Q: What does PBEsol on rescaled r2SCAN geometries give for a free-standing 1.25 nm diameter [100] nanowire of NbAs (I41md) (24 atoms per repeat, as Nb12As12) (remark: partly reconstructed from the ideal cut; functionals differ widely on its moments; its moments gain little, and may vanish with more k-points)?
A: The electronic density of states at the Fermi energy, N(E_F) is 0.744 states/(eV atom).

Task: estimate the DFT (PBEsol) result for vacancies created by randomly removing Al atoms in ScAl3 (Pm-3m) (Al-site fraction 4%, overall site fraction 2.9/100).
Answer: electronic density of states at the Fermi energy, N(E_F) 0.33 states/(eV atom)

Q: What does PBEsol on rescaled r2SCAN geometries give for a free-standing wire, 0.58 nm across and running along [010], of RhSi (Pnma) (6 atoms per unit cell, composition Rh3Si3)?
A: The electronic density of states at the Fermi energy, N(E_F) is 0.547 states/(eV atom).

Q: What does RPBE on rescaled r2SCAN geometries give for a free-standing 0.85 nm thick (0001) film of Ru (P63/mmc) (4 atomic layers)?
A: The electronic density of states at the Fermi energy, N(E_F) is 1.42 states/(eV atom).

Q: What does PBEsol + non-self-consistent spin-orbit coupling on rescaled r2SCAN geometries give for an isolated 0.8 nm thick (0001) slab of MoP (P-6m2) (5-layer slab, Mo-terminated on both sides) (remark: functionals differ widely on its moments)?
A: The electronic density of states at the Fermi energy, N(E_F) is 1.21 states/(eV atom).

Task: estimate the DFT (PBEsol) result for randomly placed C atoms on N sites in TaN (P-6m2) (2.9 per 100 lattice sites, or 6% of the N sites).
Answer: electronic density of states at the Fermi energy, N(E_F) 0.19 states/(eV atom)

Task: estimate the DFT (PBEsol) result for random substitution of tungsten by silicon in WSi2 (I4/mmm) (W-site fraction 17%, overall site fraction 5.8/100).
Answer: electronic density of states at the Fermi energy, N(E_F) 0.24 states/(eV atom)

Q: What does LDA on PBEsol geometries give for random substitution of silicon by germanium in NiSi (Pnma) (Si-site fraction 24%, overall site fraction 12.0/100)?
A: The electronic density of states at the Fermi energy, N(E_F) is 0.28 states/(eV atom).

Q: What does RPBE on rescaled r2SCAN geometries give for an isolated 0.9 nm thick (010) slab of TiSi2 (Cmcm) (slab of 6 atomic layers cleaved to leave Si 1.99 Å above the underlying Ti plane on each face)?
A: The electronic density of states at the Fermi energy, N(E_F) is 0.706 states/(eV atom).

Q: What does r2SCAN meta-GGA give for a free-standing 1.17 nm thick (110) film of Ta (Im-3m) (5 atomic layers, with 6.5 O atoms/nm² adsorbed in an ordered layer on the top face)?
A: The electronic density of states D(E_F) per atom of the conducting material is 1.22 states/(eV atom).

Q: What does LDA on PBEsol geometries give for H atoms dispersed at random in the lattice interstices of Rh (Fm-3m) (N_defects/N_sites = 2.9/100)?
A: The electronic density of states at the Fermi energy, N(E_F) is 1.2 states/(eV atom).

Task: estimate the PBEsol + non-self-consistent spin-orbit coupling on rescaled r2SCAN geometries result for a free-standing wire, 0.76 nm across and running along [100], of W (Im-3m) (9 atoms/cell).
Answer: electronic density of states at the Fermi energy, N(E_F) 1.32 states/(eV atom)

Task: estimate the LDA on PBEsol geometries result for vacancies created by randomly removing Pd atoms in PdSi (Pnma) (Pd-site fraction 12%, overall site fraction 6.2/100) (remark: a cell changed shape, which a film might not allow).
Answer: electronic density of states at the Fermi energy, N(E_F) 0.28 states/(eV atom)

Q: What does DFT (PBEsol) give for N atoms dispersed at random in the lattice interstices of AlNi (Pm-3m) (N_defects/N_sites = 6.1/100)?
A: The electronic density of states at the Fermi energy, N(E_F) is 0.37 states/(eV atom).

Task: estimate the r2SCAN on PBEsol geometries result for N atoms dispersed at random in the lattice interstices of Ti (P6_3/mmc) (N_defects/N_sites = 12.0/100).
Answer: electronic density of states at the Fermi energy, N(E_F) 0.66 states/(eV atom)

Task: estimate the LDA on PBEsol geometries result for vacancies created by randomly removing Ru atoms in Al3Ru2 (I4/mmm) (Ru-site fraction 30%, overall site fraction 12.0/100).
Answer: electronic density of states at the Fermi energy, N(E_F) 0.35 states/(eV atom)

Q: What does LDA on PBEsol geometries give for amorphous PdAl (a-PdAl) (melt-and-quench method) (remark: a learned potential made the glass)?
A: The D(E_F) is 0.30 states/(eV atom) and the energy above the P213 crystal is 0.218 eV/atom.

Task: estimate the RPBE on rescaled r2SCAN geometries result for an isolated 1.51 nm thick (0001) slab of Os (P6_3/mmc) (7-atomic-layer-thick film).
Answer: electronic density of states at the Fermi energy, N(E_F) 0.960 states/(eV atom)

Task: estimate the RPBE on rescaled r2SCAN geometries result for a free-standing wire, 0.44 nm across and running along [001], of MoSi2 (I4/mmm) (9 atoms per unit cell, composition Mo3Si6) (remark: partly reconstructed from the ideal cut).
Answer: electronic density of states at the Fermi energy, N(E_F) 0.442 states/(eV atom)

Q: What does RPBE on rescaled r2SCAN geometries give for an isolated 1.36 nm thick (110) slab of Ir (Fm-3m) (10-atomic-layer-thick film)?
A: The electronic density of states at the Fermi energy, N(E_F) is 1.26 states/(eV atom).

Task: estimate the r2SCAN on PBEsol geometries result for random substitution of aluminum by copper in AlCu (C2/m) (Al-site fraction 6%, overall site fraction 3.0/100).
Answer: electronic density of states at the Fermi energy, N(E_F) 0.21 states/(eV atom)

Task: estimate the r2SCAN meta-GGA result for a free-standing wire, 1.64 nm across and running along [100], of TaAs (I4_1md) (42 atoms per unit cell, composition Ta21As21) (remark: partly reconstructed from the ideal cut; magnetic here, unlike the bulk, perhaps spuriously; functionals differ widely on its moments; its moments gain little, and may vanish with more k-points).
Answer: electronic density of states at the Fermi energy, N(E_F) 0.438 states/(eV atom)

Q: What does r2SCAN on PBEsol geometries give for randomly placed Si vacancies in V3Si (Pm-3n) (6.2 per 100 lattice sites, or 25% of the Si sites) (remark: many defects may have changed form on relaxing)?
A: The electronic density of states at the Fermi energy, N(E_F) is 1.1 states/(eV atom).

Q: What does r2SCAN on PBEsol geometries give for randomly placed Ta vacancies in TaSi2 (P6222) (5.8 per 100 lattice sites, or 17% of the Ta sites)?
A: The electronic density of states at the Fermi energy, N(E_F) is 0.27 states/(eV atom).